Simulation summary

Task: estimate the GGA-PBEsol result for a (001) film of CaPdIn2 (about 8 Å thick).
Answer: E_vac − EF 3.87 eV

Q: What does GGA-PBEsol give for the Er_Ca defect in fluorite calcium fluoride (site fraction 1/8)?
A: The total spin magnetic moment of the cell is 2.074 μ_B and the highest spin moment of any atom is 2.114 μ_B.

Task: estimate the HSE06 result for Sr2AuN (11-20) (R3m, no. 160) (7.6 Å slab).
Answer: CBM depth below vacuum 1.67 eV

Task: estimate the LDA result for the neutral V_Cu defect in Y3CuAl3 (P-1, no. 2) (28 atoms per supercell, pure elements as reference) (remark: doubtful: it includes the strain energy of another functional's geometry).
Answer: defect formation energy 1.79 eV

Task: estimate the r2SCAN+rVV10 result for RhMnSe4 (P2/m, no. 10).
Answer: V/N 20.0 Å³/atom

Task: estimate the LDA result for Al2BAs3 (010) (Imm2, no. 44) (5.7 Å slab) (remark: doubtful: the gap is so narrow that the bands may be crossed or inverted).
Answer: calculated bandgap energy 0.11 eV

Task: estimate the HISS result for the neutral V_Hf defect (6-fold site) in Hf3Co3Ga (Cmcm, no. 63) (calculated in a cell of 42 atoms).
Answer: near-Fermi-level density of states (DOS, window half-width ≈ 0.4 eV) 0.442 states/eV per atom

Q: What does r²SCAN give for La2FePdO6 (R-3, no. 148) (remark: not the ground state)?
A: The V/N is 12.4 Å³/atom.

Q: What does GGA-PBEsol give for Ba3Si2As4 (C2/c)?
A: The formation enthalpy is -0.83 eV per atom.

Task: estimate the GGA-PBEsol result for Pt4Ni4Ga (I4/mmm, no. 139).
Answer: lowest zone-center optical phonon frequency (negative if imaginary) 99.57 cm^-1

Q: What does LDA give for a two-dimensional (2D) nanosheet of Bi2Sb4STe8 (Cm, no. 8) (1-layer slab)?
A: The ionization energy is 5.25 eV.

Task: estimate the HSE06 result for the C_N defect (6-fold site) in Ca3Ta3WN8 (R-3m, no. 166) (site fraction 1/16).
Answer: near-Fermi-level density of states (DOS, window half-width ≈ 0.4 eV) 0.282 states/eV per atom

Task: estimate the optB86b-vdW result for the neutral V_Ti defect in Zr3Ti3GeSi2 (P31m, no. 157) (27 atoms per supercell, pure elements as reference) (remark: doubtful: it includes the strain energy of another functional's geometry).
Answer: defect formation energy 2.78 eV

Task: estimate the HSE12 result for HgSnBi2 (11-20) (R-3m, no. 166) (6.6 Å slab) (remark: doubtful).
Answer: near-Fermi-level density of states (DOS, window half-width ≈ 0.2 eV) 0.313 states/eV per atom

Q: What does PBEsol+DMFT give for Mn2Fe2Co (Fmmm, no. 69)?
A: The largest lasting magnetic moment of any d shell in the paramagnetic regime is 1.718 μ_B and the maximum short-time (τ = 0) d-shell moment is 2.558 μ_B.

Q: What does LAK give for the Cl_S defect (next to 3 Sn) in HfSnS2Se2 (C2/m, no. 12) (site fraction 1/8)?
A: The calculated largest spacing between adjacent energy levels near the Fermi level is 0.987 eV and the calculated energy gap between occupied and unoccupied states is 0.000 eV.